Computed values

PBEsol predicts that Th2N2Te (space group I4/mmm) has an effective mass of electrons of 0.48 m0.

PBEsol predicts that SnCs2BrClI4 (space group I4mm) (remark: doubtful: the gap is so narrow that the bands may be inverted) has an effective mass of electrons of 0.25 m0.

LDA predicts that an isolated sheet of SnSSe (remark: doubtful) has an effective mass of electrons of 0.30 m0.

When SiO2 (amorphous) is measured, the electron mass is 0.5 m_e (film, tunnelling effective mass, thermally grown thin oxide, Fowler-Nordheim tunnelling). BLYP gives SiO2 (space group Fddd) an effective mass of electrons of 0.66 m0.

GFN1-xTB (tight binding) predicts that Mo2W2S3Se5 (space group P3m1) ((0001) in-plane biaxial strain of +1.5%) has an effective mass of electrons of 0.89 m0.

PBEsol predicts that BaSrZr2O6 (space group Imm2) (at 4 GPa) has an effective mass of electrons of 0.64 m0.

LDA predicts that PbCd3Te4 (space group R3m) has an effective mass of electrons of 0.15 m0.

GLLB-SC predicts that ordered In0.5Ga0.5Se (space group P-6m2) ((0001) in-plane biaxial strain of +0.8%) has an effective mass of electrons of 0.12 m0.

r²SCAN predicts that Sn2Zn2GeO8 (space group C2/m) has an effective mass of electrons of 0.24 m0.

RPBE gives Ba2OBr2 (space group Cmmm) an effective mass of electrons of 0.72 m0.

LDA gives ordered W0.5Mo0.5Se2 (space group P-6m2) ((0001) in-plane biaxial strain of -1%) an effective mass of electrons of 0.50 m0.

PBE gives Al3B2P2As3 (space group R3m) ((11-20) in-plane biaxial strain of -1%) (remark: doubtful) an effective mass of electrons of 0.40 m0.